According to GGA-PBEsol, Be at the coincidence interface of Cu(111) with N-terminated TiN(111) (one solute atom per 0.66 nm², matched at 4:3 surface cells, rotated by 30°, TiN strained by -2.4% and -2.4%) (remark: not checked against measurements; an idealized interface, with no sites tried inside the TiN) has an E$_{seg}$ at the most favorable segregation site, relative to a substitutional site in bulk Cu (negative if bound) of -0.98 eV. According to GGA-PBEsol, Ga at the Σ17 (410)[001] symmetric tilt grain boundary in fcc Cu (one solute atom per 0.79 nm²) (remark: the same calculation in r2SCAN missed its lab check) has an E$_{seg}$ at the most favorable segregation site, relative to a substitutional site in bulk Cu (negative if bound) of -0.18 eV. According to r²SCAN, Te at the coincidence interface of Cu(111) with β-Si3N4(0001) (substituting on the most open Cu site, one solute atom per 0.50 nm², matched at 9:1 surface cells, rotated by 0°, Si3N4 strained by -0.3% and -0.3%) (remark: not checked against measurements; an idealized interface, with no sites tried inside the Si3N4) has an E$_{seg}$ relative to a substitutional site in bulk Cu (negative if bound) of -0.95 eV. According to r2SCAN+rVV10, Zr at the coherent Cu(111)/bilayer h-BN interface (one solute per 0.66 nm² of interface, lattice-matched at 1:1 surface cells with a 0° twist, mismatch strain of 0.7% and 0.7% taken up by BN) (remark: not checked against measurements; an idealized interface, with no sites tried inside the BN) has an E$_{seg}$ at the most favorable segregation site, relative to a substitutional site in bulk Cu (negative if bound) of -0.59 eV. According to RPBE, Sb-segregated Cu(111)/Ru(0001) coincidence interface (1 solute per 0.72 nm², 13:12 surface unit cell match, twist angle 16.1°, Ru strain -2.7% and -2.7%) (remark: not checked against measurements; an idealized interface, with no sites tried inside the Ru) has an E$_{seg}$ at the most favorable segregation site, relative to a substitutional site in bulk Cu (negative if bound) of -0.54 eV. According to RPBE, Ag at the coincidence interface of Cu(111) with O-terminated α-Al2O3(0001) (one solute atom per 0.72 nm², matched at 13:4 surface cells, rotated by 13.9°, Al2O3 strained by -4.2% and -4.2%) (remark: not checked against measurements; an idealized interface, with no sites tried inside the Al2O3; the host has moments that may be an artifact) has an E$_{seg}$ at the most favorable segregation site, relative to a substitutional site in bulk Cu (negative if bound) of -0.15 eV. According to r²SCAN, Pd at the coincidence interface of Cu(111) with N-terminated wurtzite AlN(000-1) (substituting on the most open Cu site, one solute atom per 0.72 nm², matched at 13:9 surface cells, rotated by 13.9°, AlN strained by -2.2% and -2.2%) (remark: not checked against measurements; an idealized interface, with no sites tried inside the AlN; the cell's two interfaces act on each other across the thin layer) has an E$_{seg}$ relative to a substitutional site in bulk Cu (negative if bound) of 0.52 eV. According to r²SCAN, interfacial Zn at coincident Cu(111)/3C-SiC($\bar{1}$$\bar{1}$$\bar{1}$) (C-terminated) (one solute per 0.72 nm² of interface, lattice-matched at 13:9 surface cells with a 13.9° twist, mismatch strain of -1.4% and -1.4% taken up by SiC) (remark: not checked against measurements; an idealized interface, with no sites tried inside the SiC) has an E$_{seg}$ at the most favorable segregation site, relative to a substitutional site in bulk Cu (negative if bound) of -0.07 eV.